Simulation summary

Crystal  Symmetry  System  Functional  Remark  Result
lutetium tantalate (LuTaO4)  P2_1, #4  -  HSE06  -  calculated band gap 4.85 eV
ordered SnS1.75Se0.25  Cm, #8  -1.5% biaxial strain in the (100) plane  PBE+D3(BJ)  -  E_strain 4.869 meV atom⁻¹; mean in-plane stress (negative in compression) -2.273 GPa
Zr2CuAuIn  Cmmm, #65  -  r²SCAN  -  density of electronic states g(E) within roughly 0.2 eV on either side of the Fermi level 0.570 states/eV per atom
Ti3Hf2C2N3  Imm2, #44  +2% biaxial strain in the (001) plane  r²SCAN  doubtful  E_strain 15.22 meV atom⁻¹